formula  system  theory  remark  energy of the transition state relative to the gas-phase reactant [eV]
CH₃CH(CH₃)OH(a) → CH₃CH(CH₃)O(a) + H(a) on Ru(0001) precovered with 1.3 1,5-COD/nm²  1.59 nm² cell, cod: 1,5-cyclooctadiene  rev-vdW-DF2  this method missed its lab check on clean surfaces' barriers; any barrier to entering the layer is left out  -0.24